DFT results

formula	space group	case	functional	remark	EA [eV]	experiment
In2Ga2P3As(11-20) surface	R3m, no. 160	t_film = 10.2 Å	DFT-PBE	-	4.1	-
BaCu2S2	I4/mmm	(100) surface, 7.7 Å film	DFT-PBE	-	3.2	-
InGaSb2(11-20) surface	P3m1, no. 156	t_film = 6.8 Å	HSE06+D3(BJ)	-	4.2	-
cubic indium(III) nitride(110) surface	-	t_film = 7.1 Å	DFT-PBEsol	-	4.7	InN (P63mc): electron affinity = 5.8 eV (approximate)
LiI (lithium iodide)	Fm-3m, no. 225	(001) surface, t_film = 8.9 Å	DFT (LDA)	-	2.1	LiI (Fm-3m): electron affinity = 1.4 eV
3R-molybdenum disulphide	R3m, no. 160	freestanding sheet, N = 2 layers	PBE+D3(BJ)	doubtful	4.2	MoS2 (P63/mmc): electron affinity = 4 eV
Si2CGe(010) surface	Cm, no. 8	t_film = 6.8 Å	DFT (LDA)	-	4.9	-
YScAlN3(11-20) surface	P3m1, no. 156	t_film = 7.9 Å	DFT-PBEsol	-	2.5	-
In3P2As	P3m1	(11-20) surface, 8.4 Å film	DFT-PBEsol	-	4.0	-
GeSb2Se2Te2	R3m, no. 160	freestanding sheet, 1-layer slab	rev-vdW-DF2	doubtful	5.2	-
Li2Te	-	(111) film, about 11 Å thick, with Na for the outermost Li	HSE03	-	1.2	-
In2NP(11-20) surface	P3m1, no. 156	t_film = 7.8 Å	PBE+D3	-	4.7	-